First-principles data

| crystal | theory | result |
|---|---|---|
| cubic MgPd(110)/monoclinic zinc metasilicate (110) interface | r²SCAN+rVV10 | shortest distance across 2.01 Å; interface dipole -1.04 eV |
| cubic copper(I) iodide (100)/orthorhombic aluminum tetraoxycarbide (010) interface | r²SCAN+rVV10 | work of separation 0.871 J/m²; shortest distance across 1.87 Å; interface dipole 0.566 eV |